{"formula": "Ge2P4RuSn2", "sg": "P1", "xc": "PBEsol", "average electron effective mass [m_e]": 0.18}
{"formula": "D019 Ir3W", "case": "substitutional Pt on the Ir site (PtIr), 1/18 substitution", "xc": "LDA", "near-Fermi-level density of states (DOS, window half-width ≈ 0.4 eV) [states/eV per atom]": 0.603}
{"formula": "MoNbP3Ta", "sg": "Amm2", "xc": "HSE06", "calculated energy gap [eV]": 0.00}
{"formula": "kesterite-type Cu2S4SnZn", "case": "substitutional P on the S site (PS), 1/16 substitution", "xc": "r2SCAN", "ΔE_sub [eV]": 1.28}
{"formula": "Pb3SSeTe", "sg": "C2/m", "xc": "r2SCAN+rVV10", "atomic volume [Å³ per atom]": 29.6}
{"formula": "LaCoBN", "sg": "P4/nmm", "case": "(100) surface, 12.9 Å film", "xc": "MACE-MPA-0 (machine-learned potential)", "surface energy σ [J m⁻²]": 1.72}
{"formula": "Ba3NiO4", "sg": "R-3c", "case": "B substituting for Ni, 1 in 4", "xc": "HSE03", "calculated widest band gap in the vicinity of the Fermi level [eV]": 0.906, "calculated energy separation between the highest filled and lowest empty states [eV]": 0.588, "net μ_spin per cell [μ_B]": 5, "maximum spin magnetic moment on a single atom [μ_B]": 1.522}
{"formula": "AgIrRu6", "sg": "P4/mmm", "case": "neutral O interstitial (O_i), pure-element reservoirs, 32-atom supercell", "xc": "LDA", "remark": "doubtful: it includes the strain energy of another functional's geometry", "formation energy [eV]": -1.18}
{"formula": "SiY2Zn5", "sg": "P2_1/m", "xc": "LDA", "near-Fermi-level density of states (DOS, window half-width ≈ 0.4 eV) [states/eV per atom]": 0.368}
{"formula": "LuO3Y", "sg": "Cm", "case": "substitutional Zr on the Lu site (ZrLu) (site 2 of 3), 1/6 substitution", "xc": "r2SCAN", "ΔE_sub [eV]": 2.08}
{"formula": "Sc3AsS2", "sg": "Immm", "case": "neutral S interstitial, 30-atom cell, from the pure elements", "xc": "PET-OMat-S (machine-learned potential)", "formation energy [eV]": 2.49}
{"formula": "Hf2S5SeSn", "case": "substitutional vanadium on the Hf site (next to 6 S) in a sheet, 1/6 substitution", "xc": "HSE06", "calculated widest band gap in the vicinity of the Fermi level [eV]": 1.049, "calculated energy separation between the highest filled and lowest empty states [eV]": 1.049, "net μ_spin per cell [μ_B]": 1, "maximum spin magnetic moment on a single atom [μ_B]": 1.049}
{"formula": "Al4Ni3Pt", "sg": "I4/mmm", "case": "neutral vacancy on the Pt sublattice (VPt), 32-site supercell", "xc": "r2SCAN", "near-Fermi-level density of states (DOS, window half-width ≈ 0.4 eV) [states/eV per atom]": 0.420}
{"formula": "Ba2CaOP2Sr", "sg": "Immm", "xc": "WC", "remark": "doubtful: it includes the strain energy of another functional's geometry", "enthalpy of mixing ΔH_mix from the I4/mmm end members Ba2Sr2P2O and Ba2Ca2P2O [meV atom⁻¹]": 10.68}
{"formula": "C2CaCoO6", "sg": "R-3", "case": "substitutional S on the O site (SO), 1/24 substitution", "xc": "PBEsol", "remark": "doubtful", "calculated widest band gap in the vicinity of the Fermi level [eV]": 0.865}
{"formula": "CoMgIn3", "sg": "Pm-3m", "xc": "rVV10", "formation enthalpy [eV atom⁻¹]": 0.13}
{"formula": "ordered Sr0.5Ca0.5ZnSi", "sg": "P-3m1", "case": "(11-20) slab, 8.4 Å thick layer", "xc": "PBEsol", "remark": "doubtful: this method may have relaxed the cell to another structure than the given one", "surface energy σ [J m⁻²]": 1.11}
{"formula": "S2Sb2Te", "sg": "R-3m", "xc": "PBEsol+D3", "remark": "doubtful: it relaxed to a cell whose proportions differ from the given one's by over 8%", "average electron effective mass [m_e]": 0.11}
{"formula": "AuBiPdPt", "sg": "F-43m", "xc": "HSE12", "remark": "doubtful", "near-Fermi-level density of states (DOS, window half-width ≈ 0.4 eV) [states/eV per atom]": 0.288}
{"formula": "CN3NbW3", "sg": "P-6m2", "case": "substitutional Ta on the W site (TaW), 1/9 substitution", "xc": "LDA", "remark": "doubtful: it includes the strain energy of another functional's geometry", "ΔE_sub [eV]": -1.73}
{"formula": "Ni5Pt4", "sg": "I4/mmm", "case": "(100) slab, 11.7 Å thick layer", "xc": "EAM (force field)", "surface energy σ [J m⁻²]": 2.54}
{"formula": "CuNi2Zr", "sg": "I4/mmm", "case": "(100) slab, 5.7 Å thick layer", "xc": "r2SCAN", "surface energy σ [J m⁻²]": 2.14}
{"formula": "LaMgNi2Si2", "sg": "P-3m1", "xc": "r2SCAN", "unit cell dimension a [Å]": 4.096, "lattice parameter c [Å]": 7.001, "ρ_calc [g/cm3]": 5.497, "average nearest-neighbor distance [Å]": 2.553, "smallest interatomic separation [Å]": 2.401}
{"formula": "InPd4Sb3", "sg": "Imm2", "xc": "MACE-MPA-0 (machine-learned potential)", "lowest Γ-point phonon frequency excluding acoustic modes (imaginary reported as negative) [1/cm]": 56.42}
{"formula": "N2ScZr", "sg": "R-3m", "case": "(11-20) slab, 8.0 Å thick layer", "xc": "HSE12s", "calculated energy gap [eV]": 0.00}
{"formula": "F8Mn3Zn", "sg": "C222", "case": "neutral vacancy on the F sublattice (VF) (site 2 of 3), 36-site supercell", "xc": "r2SCAN", "remark": "not the ground state", "net μ_spin per cell [μ_B]": 44, "maximum spin magnetic moment on a single atom [μ_B]": 4.456}
{"formula": "NbNi3", "sg": "P63/mmc", "xc": "PBEsol", "near-Fermi-level density of states (DOS, window half-width ≈ 0.4 eV) [states/eV per atom]": 0.599, "Voigt–Reuss–Hill shear modulus [GPa]": 102.2, "aggregate Young's modulus Y (VRH) [GPa]": 267.8, "C11 [GPa]": 408.2, "C12 [GPa]": 162.0, "C13 [GPa]": 142.2}
{"formula": "kesterite-type Cu2Se4SnZn", "case": "substitutional Ir on the Cu site (IrCu) (site 1 of 2), 1/10 substitution", "xc": "HSE06", "calculated widest band gap in the vicinity of the Fermi level [eV]": 0.238, "calculated energy separation between the highest filled and lowest empty states [eV]": 0.185, "experiment": "undoped Cu2Se4SnZn (tetragonal, I-4): band gap = 1.0 eV"}
{"formula": "Li2PbS2Se", "sg": "Cmc21", "xc": "HSE06", "ρ_calc [g/cm3]": 4.166, "average nearest-neighbor distance [Å]": 2.466, "unit cell dimension a [Å]": 12.30, "cell length b [Å]": 7.054, "lattice parameter c [Å]": 6.694, "average distance between Pb and its 4 nearest neighbours [Å]": 2.559}
{"formula": "Ni3AgCu2Al8", "sg": "Pm", "xc": "LDA", "remark": "doubtful: it includes the strain energy of another functional's geometry", "formation enthalpy [eV atom⁻¹]": -0.22}
{"formula": "B2C8HgN8", "sg": "P-3m1", "xc": "HSE12+SOC", "calculated energy gap [eV]": 6.92}
{"formula": "SrMg2Rh", "sg": "Cmcm", "case": "Ca substituting for Mg, 1 in 16", "xc": "r2SCAN", "unit cell dimension a [Å]": 4.350, "cell length b [Å]": 11.27, "lattice parameter c [Å]": 8.105, "⟨d⟩ from the doped site to its 6 NNs [Å]": 2.988, "relative change in volume per atom [%]": 1.407}